Relaxed structures from a DFT study of the etch step (*Si)(*SiH)Si(OH)2 + HF(g) → (*SiH)SiF(OH)2 + *SiH (HF breaking the Si-Si back bond; once the site has reacted with 1 H2O) on Si(110), with one H on each top Si atom

They can include metastable forms, forms that only their symmetry keeps from distorting, and reference structures, such as a clean host or a free molecule. Many lattices were held, and may come from another functional. Learned potentials proposed many of the starting structures, and made any amorphous part.

A slab (1 F, 27 H, 2 O and 60 Si atoms), relaxed in r2SCAN+rVV10 with the first 24 atoms held:
90
Lattice="11.531 0 0 0 10.8715 0 0 0 25" pbc="T T F"
H 0 0.874 6
H 3.844 0.874 6
H 7.687 0.874 6
H 1.922 3.203 6
H 5.766 3.203 6
H 9.609 3.203 6
H 0 6.309 6
H 3.844 6.309 6
H 7.687 6.309 6
H 1.922 8.639 6
H 5.766 8.639 6
H 9.609 8.639 6
Si 0 0 7.214
Si 3.844 0 7.214
Si 7.687 0 7.214
Si 1.922 4.077 7.214
Si 5.766 4.077 7.214
Si 9.609 4.077 7.214
Si 0 5.436 7.214
Si 3.844 5.436 7.214
Si 7.687 5.436 7.214
Si 1.922 9.513 7.214
Si 5.766 9.513 7.214
Si 9.609 9.513 7.214
Si 3.854 1.366 9.124
Si 7.68 1.363 9.132
Si 11.515 1.376 9.112
Si 1.924 2.708 9.12
Si 9.596 2.722 9.12
Si 0.005 6.792 9.121
Si 3.854 6.789 9.122
Si 7.684 6.785 9.137
Si 9.61 8.142 9.119
Si 1.928 8.152 9.122
Si 5.77 8.154 9.126
Si 5.764 2.736 9.164
Si 3.859 0.02 11.047
Si 11.508 0.028 11.024
Si 1.933 4.061 11.036
Si 9.605 4.062 11.046
Si 0.008 5.405 11.018
Si 3.843 5.431 11.039
Si 5.777 9.524 11.036
Si 9.609 9.5 11.03
Si 1.903 9.582 10.986
Si 7.703 10.869 11.047
Si 5.768 4.054 11.143
Si 7.679 5.414 11.056
Si 3.738 6.923 12.841
Si 0.003 6.791 12.898
Si 5.738 8.146 12.93
Si 9.594 8.089 12.91
Si 1.844 8.246 12.876
Si 7.724 1.301 13.006
Si 0.02 1.362 12.963
Si 3.877 1.362 12.987
Si 1.95 2.718 12.97
Si 9.624 2.708 12.972
Si 7.644 6.756 12.977
Si 5.825 2.684 13.107
H 5.025 4.984 14.288
Si 3.742 5.617 14.738
Si 1.961 4.127 14.848
Si 9.678 4.143 14.834
Si 0.056 5.47 14.826
Si 9.667 9.404 14.821
Si 1.905 9.51 14.848
Si 3.854 10.805 14.849
Si 7.725 5.441 14.934
Si 5.774 9.459 14.867
Si 7.75 10.71 14.868
Si 11.519 10.843 14.856
Si 6.164 3.696 15.273
H 0.036 6.344 16.037
H 3.961 6.422 15.965
H 9.712 8.539 16.038
H 1.9 8.582 16.02
H 3.823 0.803 16.076
H 11.467 0.825 16.082
H 1.98 3.316 16.099
H 9.733 3.269 16.057
H 7.832 6.354 16.113
H 5.741 8.572 16.068
H 7.855 0.515 16.184
H 7.941 2.558 16.154
O 4.824 3.832 16.239
O 6.987 2.641 16.252
H 4.876 3.326 17.067
H 4.414 1.3 17.545
F 4.551 1.916 18.233

A slab (1 F, 27 H, 2 O and 60 Si atoms), relaxed in r2SCAN+rVV10 with the first 24 atoms held:
90
Lattice="11.531 0 0 0 10.8715 0 0 0 25" pbc="T T F"
H 0 0.874 6
H 3.844 0.874 6
H 7.687 0.874 6
H 1.922 3.203 6
H 5.766 3.203 6
H 9.609 3.203 6
H 0 6.309 6
H 3.844 6.309 6
H 7.687 6.309 6
H 1.922 8.639 6
H 5.766 8.639 6
H 9.609 8.639 6
Si 0 0 7.214
Si 3.844 0 7.214
Si 7.687 0 7.214
Si 1.922 4.077 7.214
Si 5.766 4.077 7.214
Si 9.609 4.077 7.214
Si 0 5.436 7.214
Si 3.844 5.436 7.214
Si 7.687 5.436 7.214
Si 1.922 9.513 7.214
Si 5.766 9.513 7.214
Si 9.609 9.513 7.214
Si 3.846 1.359 9.125
Si 7.689 1.358 9.126
Si 11.524 1.365 9.123
Si 1.921 2.716 9.127
Si 5.766 2.717 9.12
Si 9.604 2.723 9.126
Si 0.002 6.794 9.125
Si 3.846 6.798 9.124
Si 7.689 6.791 9.143
Si 9.612 8.15 9.129
Si 1.921 8.152 9.123
Si 5.77 8.15 9.125
Si 11.526 0.006 11.037
Si 1.926 4.087 11.036
Si 5.763 4.079 11.032
Si 9.608 4.086 11.041
Si 0 5.441 11.047
Si 3.844 5.443 11.042
Si 1.914 9.528 11.024
Si 5.776 9.506 11.041
Si 3.851 10.861 11.035
Si 7.7 10.857 11.034
Si 7.681 5.435 11.079
Si 9.614 9.494 11.056
Si 7.707 1.34 12.945
Si 0.021 1.385 12.94
Si 1.958 2.722 12.944
Si 5.787 2.675 12.905
Si 9.615 2.714 12.941
Si 3.812 6.839 12.933
Si 1.893 8.188 12.944
Si 3.857 1.343 12.951
Si 7.643 6.772 13.029
Si 11.525 6.794 12.972
Si 9.586 8.138 12.991
Si 5.75 8.167 12.976
H 5.822 3.527 14.123
Si 0.007 0.033 14.846
Si 9.679 4.069 14.846
Si 3.846 0.001 14.877
Si 7.69 0 14.872
Si 1.993 4.071 14.858
Si 0.069 5.39 14.857
Si 3.701 5.653 14.937
Si 1.913 9.549 14.861
Si 5.766 9.53 14.886
Si 9.627 9.556 14.872
Si 7.993 5.677 15.11
H 5.031 5.068 15.192
H 8.73 6.742 15.86
H 3.384 6.614 16.026
H 0.007 0.904 16.061
H 3.842 0.894 16.075
H 7.684 0.893 16.07
H 1.989 3.214 16.082
H 9.689 3.175 16.051
H 0.043 6.239 16.086
H 5.773 8.642 16.089
H 1.878 8.683 16.076
H 9.682 8.749 16.125
F 6.162 3.387 16.626
Si 6.82 4.811 16.938
O 5.727 5.806 17.621
H 8.657 3.946 17.906
O 7.958 4.578 18.095
H 5.791 5.893 18.576

A slab (1 F, 27 H, 2 O and 60 Si atoms), relaxed in r2SCAN+rVV10 with the first 24 atoms held:
90
Lattice="11.531 0 0 0 10.8715 0 0 0 25" pbc="T T F"
H 0 0.874 6
H 3.844 0.874 6
H 7.687 0.874 6
H 1.922 3.203 6
H 5.766 3.203 6
H 9.609 3.203 6
H 0 6.309 6
H 3.844 6.309 6
H 7.687 6.309 6
H 1.922 8.639 6
H 5.766 8.639 6
H 9.609 8.639 6
Si 0 0 7.214
Si 3.844 0 7.214
Si 7.687 0 7.214
Si 1.922 4.077 7.214
Si 5.766 4.077 7.214
Si 9.609 4.077 7.214
Si 0 5.436 7.214
Si 3.844 5.436 7.214
Si 7.687 5.436 7.214
Si 1.922 9.513 7.214
Si 5.766 9.513 7.214
Si 9.609 9.513 7.214
Si 3.856 1.366 9.121
Si 7.684 1.361 9.136
Si 11.513 1.374 9.113
Si 1.923 2.703 9.114
Si 9.597 2.726 9.128
Si 0 6.792 9.12
Si 3.853 6.793 9.12
Si 7.685 6.784 9.137
Si 9.607 8.148 9.122
Si 1.923 8.152 9.121
Si 5.773 8.155 9.126
Si 5.768 2.731 9.157
Si 3.861 0.016 11.039
Si 11.506 0.031 11.029
Si 1.926 4.055 11.027
Si 0.004 5.404 11.015
Si 3.841 5.415 11.023
Si 5.785 9.529 11.033
Si 9.605 9.507 11.034
Si 1.905 9.584 10.983
Si 7.703 0.015 11.068
Si 5.771 4.056 11.128
Si 9.603 4.058 11.066
Si 7.683 5.415 11.06
Si 3.768 6.919 12.807
Si 0.02 6.801 12.883
Si 9.602 8.089 12.907
Si 1.862 8.246 12.873
Si 5.753 8.151 12.926
Si 3.867 1.338 12.987
Si 7.714 1.315 13.045
Si 0.001 1.368 12.968
Si 1.95 2.701 12.95
Si 9.616 2.728 13.016
Si 7.652 6.754 12.983
Si 5.789 2.691 13.089
Si 1.96 4.138 14.803
Si 0.058 5.495 14.812
Si 3.635 5.769 14.79
Si 9.658 9.4 14.818
Si 1.899 9.519 14.842
Si 9.701 4.144 14.904
H 5.046 5.288 14.917
Si 5.744 9.449 14.867
Si 7.726 10.686 14.887
Si 3.84 10.819 14.878
Si 11.507 10.842 14.852
Si 7.741 5.449 14.951
Si 6.254 3.632 15.252
O 7.38 2.683 15.984
H 0.113 6.374 16.02
H 3.439 6.656 15.97
H 9.712 8.527 16.03
H 1.869 8.604 16.021
H 3.822 0.811 16.095
H 11.461 0.819 16.081
H 2.038 3.342 16.073
H 9.875 3.331 16.136
H 7.752 6.363 16.133
H 5.711 8.54 16.051
H 7.83 0.396 16.245
H 4.139 3.654 16.215
O 5.056 3.434 16.424
H 7.076 2.06 16.665
H 5.332 2.248 17.458
F 5.765 1.519 17.906

A slab (1 F, 27 H, 2 O and 60 Si atoms), relaxed in r2SCAN+rVV10 with the first 24 atoms held:
90
Lattice="11.531 0 0 0 10.8715 0 0 0 25" pbc="T T F"
H 0 0.874 6
H 3.844 0.874 6
H 7.687 0.874 6
H 1.922 3.203 6
H 5.766 3.203 6
H 9.609 3.203 6
H 0 6.309 6
H 3.844 6.309 6
H 7.687 6.309 6
H 1.922 8.639 6
H 5.766 8.639 6
H 9.609 8.639 6
Si 0 0 7.214
Si 3.844 0 7.214
Si 7.687 0 7.214
Si 1.922 4.077 7.214
Si 5.766 4.077 7.214
Si 9.609 4.077 7.214
Si 0 5.436 7.214
Si 3.844 5.436 7.214
Si 7.687 5.436 7.214
Si 1.922 9.513 7.214
Si 5.766 9.513 7.214
Si 9.609 9.513 7.214
Si 3.855 1.368 9.121
Si 7.682 1.362 9.134
Si 11.513 1.377 9.112
Si 1.923 2.707 9.118
Si 9.595 2.725 9.126
Si 0.003 6.791 9.119
Si 3.853 6.789 9.123
Si 7.685 6.784 9.137
Si 9.609 8.144 9.119
Si 1.926 8.151 9.12
Si 5.772 8.154 9.127
Si 5.766 2.734 9.161
Si 3.861 0.018 11.04
Si 11.507 0.031 11.025
Si 1.929 4.058 11.034
Si 0.004 5.404 11.013
Si 3.841 5.425 11.037
Si 5.782 9.527 11.036
Si 9.608 9.505 11.027
Si 1.904 9.584 10.982
Si 7.705 0.006 11.058
Si 5.768 4.053 11.137
Si 9.603 4.057 11.062
Si 7.681 5.414 11.058
Si 3.746 6.915 12.84
Si 0.006 6.793 12.887
Si 5.743 8.14 12.925
Si 9.597 8.093 12.903
Si 1.849 8.238 12.865
Si 7.726 1.308 13.025
Si 0.009 1.363 12.967
Si 3.873 1.364 12.976
Si 1.942 2.714 12.967
Si 9.622 2.722 13.008
Si 7.654 6.755 12.979
Si 5.819 2.685 13.099
H 5.034 5.001 14.375
Si 3.724 5.625 14.748
Si 1.951 4.125 14.842
Si 0.055 5.482 14.812
Si 9.662 9.397 14.822
Si 1.891 9.495 14.839
Si 3.839 10.788 14.821
Si 9.692 4.138 14.892
Si 7.747 5.452 14.942
Si 5.768 9.45 14.863
Si 7.743 10.702 14.877
Si 11.512 10.839 14.856
Si 6.199 3.7 15.249
H 0.074 6.371 16.013
H 3.912 6.42 15.987
H 9.709 8.526 16.035
H 1.906 8.574 16.015
H 3.759 0.794 16.053
H 11.469 0.812 16.088
O 7.249 2.728 16.084
H 1.97 3.315 16.094
H 9.826 3.307 16.12
H 7.788 6.373 16.12
H 5.719 8.567 16.067
H 7.846 0.458 16.218
O 4.884 3.742 16.279
H 6.873 2.034 16.642
H 4.801 0.933 17.11
H 5.038 3.28 17.112
F 5.429 1.254 17.742

A slab (1 F, 27 H, 2 O and 60 Si atoms), relaxed in r2SCAN+rVV10 with the first 24 atoms held:
90
Lattice="11.531 0 0 0 10.8715 0 0 0 25" pbc="T T F"
H 0 0.874 6
H 3.844 0.874 6
H 7.687 0.874 6
H 1.922 3.203 6
H 5.766 3.203 6
H 9.609 3.203 6
H 0 6.309 6
H 3.844 6.309 6
H 7.687 6.309 6
H 1.922 8.639 6
H 5.766 8.639 6
H 9.609 8.639 6
Si 0 0 7.214
Si 3.844 0 7.214
Si 7.687 0 7.214
Si 1.922 4.077 7.214
Si 5.766 4.077 7.214
Si 9.609 4.077 7.214
Si 0 5.436 7.214
Si 3.844 5.436 7.214
Si 7.687 5.436 7.214
Si 1.922 9.513 7.214
Si 5.766 9.513 7.214
Si 9.609 9.513 7.214
Si 3.854 1.365 9.125
Si 7.681 1.364 9.132
Si 11.516 1.375 9.112
Si 1.924 2.708 9.119
Si 9.597 2.723 9.119
Si 0.005 6.792 9.12
Si 3.854 6.788 9.123
Si 7.684 6.785 9.136
Si 9.61 8.142 9.118
Si 1.928 8.153 9.123
Si 5.77 8.154 9.126
Si 5.763 2.735 9.163
Si 3.859 0.02 11.048
Si 11.509 0.027 11.024
Si 1.933 4.059 11.035
Si 9.606 4.065 11.044
Si 0.011 5.407 11.018
Si 3.843 5.43 11.04
Si 5.777 9.525 11.036
Si 9.61 9.501 11.028
Si 1.905 9.58 10.99
Si 7.703 10.869 11.047
Si 5.769 4.054 11.14
Si 7.679 5.416 11.056
Si 3.743 6.923 12.843
Si 0.007 6.795 12.897
Si 9.595 8.089 12.907
Si 5.739 8.154 12.935
Si 1.85 8.251 12.888
Si 3.875 1.349 12.996
Si 7.727 1.298 13.008
Si 0.019 1.359 12.964
Si 1.952 2.712 12.965
Si 9.624 2.707 12.966
Si 7.643 6.762 12.974
Si 5.822 2.674 13.096
H 5.033 5 14.341
Si 3.723 5.621 14.744
Si 1.953 4.115 14.847
Si 9.677 4.148 14.822
Si 0.057 5.473 14.822
Si 9.669 9.402 14.819
Si 7.721 5.445 14.929
Si 1.918 9.521 14.859
Si 5.76 9.468 14.872
Si 7.748 10.701 14.867
Si 3.855 10.836 14.891
Si 11.52 10.84 14.857
Si 6.138 3.713 15.243
H 9.73 3.272 16.046
H 0.035 6.343 16.035
H 3.935 6.413 15.981
H 9.711 8.53 16.032
H 1.897 8.588 16.026
H 3.853 0.832 16.105
H 11.452 0.825 16.08
H 7.999 2.63 16.125
H 1.965 3.309 16.099
H 7.813 6.342 16.121
H 5.747 8.569 16.064
H 7.871 0.511 16.18
O 7.04 2.674 16.23
O 4.817 3.759 16.241
H 4.861 3.18 17.023
H 6.31 2.018 17.454
F 5.607 1.83 18.082

A slab (1 F, 27 H, 2 O and 60 Si atoms), relaxed in r2SCAN+rVV10 with the first 24 atoms held:
90
Lattice="11.531 0 0 0 10.8715 0 0 0 25" pbc="T T F"
H 0 0.874 6
H 3.844 0.874 6
H 7.687 0.874 6
H 1.922 3.203 6
H 5.766 3.203 6
H 9.609 3.203 6
H 0 6.309 6
H 3.844 6.309 6
H 7.687 6.309 6
H 1.922 8.639 6
H 5.766 8.639 6
H 9.609 8.639 6
Si 0 0 7.214
Si 3.844 0 7.214
Si 7.687 0 7.214
Si 1.922 4.077 7.214
Si 5.766 4.077 7.214
Si 9.609 4.077 7.214
Si 0 5.436 7.214
Si 3.844 5.436 7.214
Si 7.687 5.436 7.214
Si 1.922 9.513 7.214
Si 5.766 9.513 7.214
Si 9.609 9.513 7.214
Si 3.845 1.359 9.126
Si 7.689 1.359 9.124
Si 11.523 1.365 9.122
Si 1.92 2.716 9.126
Si 5.766 2.718 9.123
Si 9.604 2.724 9.125
Si 0.001 6.794 9.125
Si 3.846 6.798 9.122
Si 7.689 6.789 9.144
Si 5.77 8.149 9.124
Si 9.611 8.148 9.128
Si 1.921 8.152 9.123
Si 11.523 0.007 11.036
Si 1.923 4.085 11.037
Si 5.765 4.078 11.038
Si 9.608 4.084 11.041
Si 3.843 5.439 11.037
Si 11.529 5.441 11.047
Si 1.911 9.529 11.024
Si 5.776 9.507 11.039
Si 3.85 10.861 11.036
Si 7.701 10.854 11.029
Si 7.682 5.435 11.081
Si 9.615 9.494 11.053
Si 7.713 1.334 12.94
Si 0.016 1.382 12.943
Si 1.955 2.715 12.94
Si 5.793 2.667 12.909
Si 9.613 2.718 12.944
Si 3.813 6.852 12.914
Si 1.887 8.188 12.942
Si 3.859 1.341 12.953
Si 7.65 6.77 13.033
Si 11.522 6.79 12.974
Si 9.587 8.141 12.989
Si 5.759 8.166 12.971
H 5.84 3.501 14.14
Si 0.007 0.031 14.85
Si 7.693 0.006 14.874
Si 9.665 4.048 14.866
Si 1.968 4.061 14.855
Si 0.047 5.381 14.857
Si 3.692 5.622 14.884
Si 1.912 9.545 14.86
Si 5.77 9.534 14.878
Si 9.626 9.557 14.872
Si 3.846 10.869 14.877
Si 8.002 5.679 15.116
H 5.019 5.03 15.155
H 8.763 6.752 15.833
H 3.434 6.578 16.009
H 0.008 0.9 16.065
H 3.843 0.885 16.078
H 7.68 0.901 16.069
H 1.999 3.215 16.084
H 9.682 3.152 16.059
H 0.043 6.234 16.085
H 5.779 8.646 16.083
H 1.883 8.672 16.071
H 9.677 8.747 16.124
F 6.143 3.489 16.72
Si 6.792 4.923 16.976
H 5.023 6.319 17.151
O 5.746 5.955 17.674
O 7.955 4.636 18.084
H 8.195 5.368 18.658

A slab (1 F, 27 H, 2 O and 60 Si atoms), relaxed in r2SCAN+rVV10 with the first 24 atoms held:
90
Lattice="11.531 0 0 0 10.8715 0 0 0 25" pbc="T T F"
H 0 0.874 6
H 3.844 0.874 6
H 7.687 0.874 6
H 1.922 3.203 6
H 5.766 3.203 6
H 9.609 3.203 6
H 0 6.309 6
H 3.844 6.309 6
H 7.687 6.309 6
H 1.922 8.639 6
H 5.766 8.639 6
H 9.609 8.639 6
Si 0 0 7.214
Si 3.844 0 7.214
Si 7.687 0 7.214
Si 1.922 4.077 7.214
Si 5.766 4.077 7.214
Si 9.609 4.077 7.214
Si 0 5.436 7.214
Si 3.844 5.436 7.214
Si 7.687 5.436 7.214
Si 1.922 9.513 7.214
Si 5.766 9.513 7.214
Si 9.609 9.513 7.214
Si 3.844 1.36 9.125
Si 7.689 1.359 9.125
Si 11.523 1.365 9.121
Si 1.92 2.717 9.126
Si 5.766 2.717 9.122
Si 9.605 2.724 9.126
Si 0.002 6.793 9.125
Si 3.847 6.798 9.123
Si 7.689 6.79 9.144
Si 5.771 8.15 9.124
Si 9.612 8.149 9.128
Si 1.921 8.152 9.123
Si 11.524 0.008 11.036
Si 1.925 4.086 11.035
Si 5.765 4.083 11.034
Si 9.609 4.085 11.042
Si 0 5.442 11.049
Si 3.842 5.443 11.042
Si 1.91 9.528 11.025
Si 5.776 9.505 11.041
Si 3.85 10.858 11.032
Si 7.702 10.854 11.029
Si 7.685 5.437 11.081
Si 9.617 9.494 11.054
Si 3.854 1.337 12.948
Si 7.718 1.331 12.942
Si 0.019 1.384 12.942
Si 1.957 2.72 12.941
Si 5.792 2.657 12.892
Si 9.616 2.719 12.946
Si 3.813 6.845 12.927
Si 1.891 8.189 12.945
Si 7.649 6.772 13.032
Si 11.525 6.792 12.975
Si 9.588 8.14 12.989
Si 5.755 8.165 12.973
H 5.833 3.507 14.118
Si 0.008 0.033 14.848
Si 1.981 4.069 14.853
Si 9.668 4.061 14.861
Si 0.056 5.385 14.86
Si 3.685 5.655 14.925
Si 1.912 9.547 14.864
Si 5.772 9.526 14.884
Si 9.63 9.554 14.873
Si 3.85 10.865 14.873
Si 7.693 10.87 14.873
Si 8.002 5.687 15.116
H 5.019 5.065 15.171
H 8.761 6.761 15.831
H 3.391 6.604 16.031
H 0.005 0.905 16.062
H 3.852 0.894 16.068
H 7.681 0.898 16.065
H 1.998 3.211 16.076
H 5.546 3.215 16.116
H 9.682 3.166 16.059
H 0.047 6.238 16.087
H 5.776 8.641 16.089
H 1.882 8.68 16.078
H 9.683 8.747 16.126
O 6.12 3.41 16.862
Si 6.801 4.889 16.965
F 5.776 5.983 17.501
O 7.934 4.78 18.132
H 8.347 3.922 18.253

A slab (1 F, 27 H, 2 O and 60 Si atoms), relaxed in r2SCAN+rVV10 with the first 24 atoms held:
90
Lattice="11.531 0 0 0 10.8715 0 0 0 25" pbc="T T F"
H 0 0.874 6
H 3.844 0.874 6
H 7.687 0.874 6
H 1.922 3.203 6
H 5.766 3.203 6
H 9.609 3.203 6
H 0 6.309 6
H 3.844 6.309 6
H 7.687 6.309 6
H 1.922 8.639 6
H 5.766 8.639 6
H 9.609 8.639 6
Si 0 0 7.214
Si 3.844 0 7.214
Si 7.687 0 7.214
Si 1.922 4.077 7.214
Si 5.766 4.077 7.214
Si 9.609 4.077 7.214
Si 0 5.436 7.214
Si 3.844 5.436 7.214
Si 7.687 5.436 7.214
Si 1.922 9.513 7.214
Si 5.766 9.513 7.214
Si 9.609 9.513 7.214
Si 3.844 1.36 9.126
Si 7.688 1.359 9.125
Si 11.524 1.365 9.121
Si 1.92 2.717 9.127
Si 5.766 2.718 9.124
Si 9.604 2.724 9.125
Si 0.002 6.793 9.126
Si 3.846 6.797 9.123
Si 7.689 6.79 9.144
Si 5.769 8.149 9.124
Si 9.612 8.148 9.128
Si 1.921 8.152 9.123
Si 11.525 0.009 11.036
Si 1.925 4.085 11.038
Si 5.763 4.08 11.038
Si 9.609 4.085 11.04
Si 0 5.442 11.049
Si 3.842 5.442 11.039
Si 1.91 9.527 11.025
Si 5.774 9.506 11.039
Si 3.849 10.86 11.035
Si 7.701 10.852 11.028
Si 7.683 5.434 11.08
Si 9.618 9.495 11.054
Si 7.712 1.34 12.933
Si 0.021 1.384 12.942
Si 1.957 2.722 12.948
Si 5.79 2.67 12.909
Si 9.617 2.719 12.943
Si 3.806 6.838 12.928
Si 1.889 8.186 12.943
Si 3.857 1.342 12.951
Si 7.649 6.772 13.029
Si 11.524 6.789 12.978
Si 9.588 8.14 12.988
Si 5.75 8.157 12.966
H 5.838 3.497 14.147
Si 0.01 0.035 14.851
Si 1.986 4.066 14.865
Si 9.674 4.056 14.859
Si 0.06 5.381 14.863
Si 3.706 5.633 14.918
Si 1.91 9.542 14.863
Si 5.764 9.533 14.867
Si 9.632 9.555 14.874
Si 3.841 10.87 14.877
Si 7.693 10.867 14.856
H 5.035 5.035 15.145
Si 8.01 5.686 15.108
H 8.776 6.757 15.823
H 3.421 6.602 16.013
H 0.005 0.904 16.066
H 3.851 0.885 16.079
H 7.678 0.886 16.063
H 1.997 3.207 16.085
H 9.669 3.16 16.055
H 0.038 6.236 16.087
H 1.882 8.674 16.077
H 5.784 8.654 16.083
H 9.673 8.751 16.129
H 6.646 2.655 16.795
O 6.078 3.431 16.828
Si 6.809 4.881 16.957
H 5.695 6.789 17.366
O 5.724 5.871 17.649
F 8.047 4.698 17.958

A slab (1 F, 27 H, 2 O and 60 Si atoms), relaxed in r2SCAN+rVV10 with the first 24 atoms held:
90
Lattice="11.531 0 0 0 10.8715 0 0 0 25" pbc="T T F"
H 0 0.874 6
H 3.844 0.874 6
H 7.687 0.874 6
H 1.922 3.203 6
H 5.766 3.203 6
H 9.609 3.203 6
H 0 6.31 6
H 3.844 6.31 6
H 7.687 6.31 6
H 1.922 8.639 6
H 5.766 8.639 6
H 9.609 8.639 6
Si 0 0 7.214
Si 3.844 0 7.214
Si 7.687 0 7.214
Si 1.922 4.077 7.214
Si 5.766 4.077 7.214
Si 9.609 4.077 7.214
Si 0 5.436 7.214
Si 3.844 5.436 7.214
Si 7.687 5.436 7.214
Si 1.922 9.513 7.214
Si 5.766 9.513 7.214
Si 9.609 9.513 7.214
Si 3.845 1.359 9.126
Si 7.688 1.358 9.125
Si 11.524 1.364 9.123
Si 1.921 2.716 9.127
Si 5.766 2.717 9.121
Si 9.604 2.723 9.125
Si 0.001 6.794 9.126
Si 3.846 6.798 9.124
Si 7.689 6.79 9.144
Si 5.769 8.15 9.125
Si 9.611 8.149 9.129
Si 1.921 8.152 9.123
Si 11.525 0.006 11.038
Si 1.926 4.085 11.038
Si 5.762 4.078 11.033
Si 9.609 4.085 11.041
Si 0.001 5.441 11.047
Si 3.843 5.442 11.042
Si 1.912 9.527 11.026
Si 5.775 9.505 11.042
Si 3.85 10.86 11.036
Si 7.699 10.856 11.032
Si 7.681 5.432 11.079
Si 9.614 9.494 11.056
Si 7.706 1.338 12.944
Si 0.022 1.382 12.943
Si 1.958 2.72 12.946
Si 5.787 2.674 12.906
Si 9.615 2.71 12.94
Si 3.811 6.837 12.933
Si 1.894 8.187 12.944
Si 3.857 1.341 12.952
Si 7.643 6.769 13.028
Si 11.526 6.794 12.971
Si 9.585 8.136 12.989
Si 5.749 8.164 12.975
H 5.822 3.523 14.127
Si 0.006 0.027 14.847
Si 9.679 4.064 14.844
Si 7.69 0 14.871
Si 1.992 4.07 14.86
Si 0.067 5.386 14.853
Si 3.698 5.654 14.939
Si 1.914 9.545 14.862
Si 5.767 9.529 14.884
Si 9.625 9.552 14.871
Si 3.846 10.87 14.878
Si 7.994 5.671 15.107
H 5.027 5.069 15.196
H 8.731 6.739 15.855
H 3.376 6.62 16.023
H 0 0.897 16.063
H 3.843 0.889 16.077
H 7.685 0.893 16.07
H 1.988 3.213 16.083
H 9.695 3.172 16.05
H 0.038 6.236 16.083
H 5.776 8.642 16.089
H 1.88 8.678 16.078
H 9.675 8.743 16.123
F 6.144 3.396 16.623
Si 6.818 4.812 16.935
O 5.729 5.811 17.616
H 8.652 3.936 17.908
O 7.956 4.574 18.091
H 5.847 5.973 18.557
